Calculated properties

crystal  symmetry  system  theory  calculated band gap [eV]
PtCu$_3$Al$_4$  P4/mmm  under biaxial strain of +3% in the (001) plane, other dimensions fixed  DFT (PBE)  0.00
YGaAl$_2$N$_4$  P$\bar{4}$2m  -  HSE06 hybrid DFT  3.02
HfZrO$_4$  R$\bar{3}$m  1.5 GPa  DFT (PBEsol)  3.45
Ti3SiO8  R-3  on the lattice of Sn3SiO8  DFT-LDA  1.18